1. MoSb₂Te (space group P1̄, No. 2), (001) surface plane, slab: large: r2SCAN adsorption energy of H by r2SCAN -0.12 eV, adsorption energy of OH by r2SCAN -0.15 eV, adsorption energy of H less that of OH by r2SCAN 0.03 eV
2. Pd4HgSb12 (space group Im-3), (100) surface: r2SCAN adsorption energy of H by r2SCAN 0.13 eV
3. PtPb (space group P6₃/mmc, No. 194), (101̄0) surface plane, slab: large: r2SCAN adsorption energy of H by r2SCAN -0.38 eV, adsorption energy of S by r2SCAN -0.47 eV, adsorption energy of H less that of S by r2SCAN 0.09 eV
4. Ni₈Cu₃Ga₄Sn₂Ge₂ (space group Pm, No. 6), (001) surface plane, slab: large: r2SCAN adsorption energy of H by r2SCAN -0.46 eV, adsorption energy of CH3 by r2SCAN 0.79 eV, adsorption energy of H less that of CH3 by r2SCAN -1.25 eV